DFT results

| crystal | system | method | remark | result |
|---|---|---|---|---|
| bare Ru(0001) surface | reaction Hf(NMe2)4 → Hf(NMe2)3* + NMe2* (Hf(NMe2)4 = tetrakis(dimethylamido)hafnium) at a full inhibitor layer of thiophene (bound by thiophene → C4H4S*; 2.5 per nm²), 1.57 nm² surface unit cell | r²SCAN+rVV10 | not checked against measurements; from a constrained structure, not a true saddle | transition-state level, with the zero of energy at the separated reactants 1.63 eV; ΔE‡ (from the adsorbed state) 2.67 eV; transition-state energy difference between the inhibited and uninhibited surfaces (inhibited − uninhibited, each at its best site) 4.83 eV |
| amorphous SiO<sub>2</sub> with 4.1 OH/nm² | reaction [C4H10O2Si]H* + Ru(EtCp)2 → [C4H10O2Si]Ru(EtCp)* + EtCpH (Ru(EtCp)2 = bis(ethylcyclopentadienyl)ruthenium) at a full inhibitor layer of butyltrihydroxysilane (bound by Si(nBu)(OH)3 + H* → SiC4H11O2* + H2O; 2.8 per nm²), less one molecule per cell,, 1.45 nm² surface unit cell | HSE06-D3(BJ)//r²SCAN+rVV10 | not checked against measurements; an unconfirmed saddle; one patch of a glass that a learned potential made; the slab has a lower form | transition-state level, with the zero of energy at the separated reactants 1.23 eV; ΔE‡ (from the adsorbed state) 2.34 eV |
| bare W(110) surface | reaction HfCp(NMe2)3 → C11H22HfN3* + H* (by C-H scission; HfCp(NMe2)3 = (cyclopentadienyl)tris(dimethylamido)hafnium) at a full inhibitor layer of (dimethylamino)trimethylsilane (bound by SiMe3(NMe2) → SiC5H14N* + ½ H2; 2.0 per nm²), less one molecule per cell,, 1.48 nm² surface unit cell | optB88-vdW//r²SCAN+rVV10 | not checked against measurements; an unconfirmed saddle | transition-state level, with the zero of energy at the separated reactants -0.96 eV; ΔE‡ (from the adsorbed state) 0.93 eV; transition-state energy difference between the inhibited and uninhibited surfaces (inhibited − uninhibited, each at its best site) 1.56 eV |
| a-Si<sub>3</sub>N<sub>4</sub> slab terminated by NH<sub>2</sub> (4.3 nm⁻²) and NH (4.3 nm⁻²) | reaction [C4H7O2]* + HfCp(NMe2)3 → NMe2* + [C4H7O2]Hf(C5H5)(NMe2)2 (HfCp(NMe2)3 = (cyclopentadienyl)tris(dimethylamido)hafnium) at a full inhibitor layer of butanoic acid (bound by nPrCOOH + NH2* → C4H7O2* + NH3; 4.3 per nm²), 1.16 nm² surface unit cell | r²SCAN+rVV10 | not checked against measurements; from a constrained structure, not a true saddle; its edge-sharing tetrahedra may be unusually reactive; one patch of a glass that a learned potential made; the slab has a lower form | transition-state level, with the zero of energy at the separated reactants 5.82 eV; ΔE‡ (from the adsorbed state) 6.71 eV |
| amorphous HfO<sub>2</sub> with 6.7 OH/nm² | reaction O-H* + Ru(tmm)(CO)3 → O-Ru(CO)3(tmm·H)* (Ru(tmm)(CO)3 = tricarbonyl(trimethylenemethane)ruthenium) at a full inhibitor layer of aniline (bound by aniline + OH* → C6H6N* + H2O; 4.2 per nm²), less one molecule per cell,, 1.19 nm² surface unit cell | ωB97M-V//r²SCAN+rVV10 | not checked against measurements; one patch of a glass that a learned potential made | transition-state level, with the zero of energy at the separated reactants 2.43 eV; ΔE‡ (from the adsorbed state) 3.12 eV; transition-state energy difference between the inhibited and uninhibited surfaces (inhibited − uninhibited, each at its best site) 1.88 eV; ΔE<sub>r</sub> for forming the adsorbed products from the non-interacting reactants 0.87 eV |
| amorphous Al<sub>2</sub>O<sub>3</sub> with 7.2 OH/nm² | reaction [C6H6N]* + Mo(C6H6)2 → [C6H6N]Mo(C6H6)* + C6H6 at a full inhibitor layer of aniline (bound by aniline + OH* → C6H6N* + H2O; 4.5 per nm²), less one molecule per cell,, 1.11 nm² surface unit cell | optB88-vdW//r²SCAN+rVV10 | not checked against measurements; a structure isn't fully relaxed; from a constrained structure, not a true saddle; one patch of a glass that a learned potential made; the slab has a lower form; the true top may be higher | transition-state level, with the zero of energy at the separated reactants 1.57 eV |
| pristine TiN(100) | reaction Hf(NMe2)4 → C8H23HfN4* + H* (by C-H scission, on the surface's metal atoms; Hf(NMe2)4 = tetrakis(dimethylamido)hafnium) at a full inhibitor layer of butanethiol (bound by BuSH → C4H9S* + ½ H2; 5.6 per nm²), less one molecule per cell,, 1.78 nm² surface unit cell | optB88-vdW//r²SCAN+rVV10 | not checked against measurements; from a constrained structure, not a true saddle; the reference layer relaxed to a lower form | transition-state level, with the zero of energy at the separated reactants 2.62 eV; transition-state energy difference between the inhibited and uninhibited surfaces (inhibited − uninhibited, each at its best site) 4.39 eV |
| bare Mo(110) surface | reaction Mo(CO)6 → Mo(CO)5* + CO* at a full inhibitor layer of trimethylamine (bound by NMe3 → C3H8N* + ½ H2; 3.3 per nm²), less one molecule per cell,, 1.54 nm² surface unit cell | r²SCAN+rVV10 | not checked against measurements; from a constrained structure, not a true saddle; the inhibitors move aside, over an unknown barrier | transition-state level, with the zero of energy at the separated reactants -4.75 eV; transition-state energy difference between the inhibited and uninhibited surfaces (inhibited − uninhibited, each at its best site) 0.56 eV |